| crystal | symmetry | method | remark | net moment [μB per atom] |
|---|---|---|---|---|
| orthorhombic ScTeI | Pmmn | rev-vdW-DF2 | - | 0.00 |
| La4PdSi3 | Pmm2 | r2SCAN | the magnetic order is undecided | 0.01 |
| hexagonal BaLa₃Se₄ | P6₃/mmc | r2SCAN+rVV10 | - | 0.00 |
| LiAlTe2 | Pna21 | HSE06 | - | 0.00 |